Simulation summary

Crystal, Symmetry, Case, Theory, Calculated smallest direct gap [eV], experiment
AlP, P42/mnm, -3% [001] uniaxial strain, GGA-PBEsol, 2.228, unstrained AlP (phase not stated): smallest direct gap 3.62 eV (77 K)
Li4CuNBrCl, Imm2, "+1% biaxial strain in the (010) plane, other dimensions held", LDA, 1.220, -